Within r²SCAN+rVV10, Na2La2Hf5Be11 [R-3m, No. 166] is found to have a volume of 17.8 Å³/atom.

Sc39N34 [P-3m1, No. 164] was studied in DFT-r2SCAN, where its volume equals 12.3 Å³/atom.

Measurements on LaMnO3 (Pnma) find an ordered moment of 3.7 μB (orthorhombic, for Mn, 4.2 K). orthorhombic perovskite LaMnO3 was studied in DFT-HSE06, where its largest atomic moment equals 3.29 μB, its magnetisation equals 0.00 T and its lead of parallel spins over the best other order equals -6 meV per magnetic atom.

Within DFT-r2SCAN, the (11-22) surface of Cs2Ba2Zn3P4 [P-3m1, No. 164] is found to have a surface energy of 0.36 J/m2.

Ti8Ga5N4 [P-6m2, No. 187] was studied in DFT-r2SCAN, where its bulk modulus equals 162 GPa.

CsAuTe [Pmma, No. 51] was studied in the study of doping limits (r²SCAN, against HSE06's band edges), where its p-type doping limit above the valence-band top equals -0.04 eV, its n-type doping limit below the conduction-band bottom equals 0.32 eV and its lower doping limit equals -0.04 eV.

A dilute O solute in Sc4Ti2C5 [C2/m] was studied in DFT-r2SCAN, where its heat of solution of O on C's site equals -7.11 eV, its heat of solution of O on C's site at saturation equals -0.31 eV and its change of volume by one atom of O on C's site equals -3.9 Å³.

Within the study of doping limits (r²SCAN, against HSE06's band edges), DyIn3O6 [Pcca] is found to have a p-type doping limit above the valence-band top of 1.01 eV.

Within DFT-r2SCAN, the (110) surface of LiPd2ScTe2 [I-42d] (remark: on (110), next to Pd) is found to have a barrier to splitting gaseous H2 in r2SCAN of 0.01 eV, a barrier to splitting adsorbed H2 in r2SCAN of 0.22 eV, a transition-state energy for splitting H2 in r2SCAN of 0.01 eV and an energy of H2's fragments side by side in r2SCAN of -0.03 eV.

ordered Ge0.1Si0.9 [R3m, No. 160] was studied in DFT-r2SCAN, where its electronic permittivity by r2SCAN equals 11.83.

Within r²SCAN+rVV10, Ag8In7CmTe12Se4 [P1, No. 1] (remark: the magnetic order is undecided) is found to have a largest atomic moment of 6.74 μB, a magnetisation of 0.08 T and a lead of parallel spins over the best other order of 0.0 meV per magnetic atom.

Within DFT-r2SCAN, HoGaPO [P63/mmc, No. 194] (remark: 4f levels left out) is found to have a calculated band gap of 1.69 eV.